{"compound": "IrAg2CuAl4", "space_group": "P3m1", "method": "PBEsol", "c33 [GPa]": 195.5, "c44 [GPa]": 31.84, "Poisson's ratio (Voigt–Reuss–Hill average)": 0.361, "longitudinal sound speed in the polycrystalline material [km s⁻¹]": 4.898, "shear sound speed (polycrystalline) [km s⁻¹]": 2.283, "elastic Debye temperature θD [K]": 306.9}